bulk GaAs (F-43m) in which Si substitutes for 6.25% of the As (N_Si = 1.4×10²¹ cm⁻³), neutral dopants in a periodic supercell, undoped r2SCAN lattice parameters; DFT (r2SCAN); direction-averaged linear strain of the lattice at zero stress: -0.071 %; fractional lattice constant change divided by dopant number density: -0.51 Å3
bulk GaAs (F-43m) in which 3.12% of the gallium sites are occupied by zinc (impurity density 6.9×10²⁰ cm⁻³), neutral dopants in a periodic supercell, undoped r2SCAN lattice parameters; DFT (r2SCAN); direction-averaged linear strain of the lattice at zero stress: -0.036 %; fractional lattice constant change divided by dopant number density: -0.52 Å3